Calculated properties

crystal; space group; functional; bulk modulus K [GPa]
TaOSe; Cmmm; PBE; 152